DFT results

Within PBEsol, tetragonal Sr2Cu2CdO2S2 in I4/mmm is found to have a min. optical phonon freq. at Γ (imag. as negative) of -50.05 cm-1.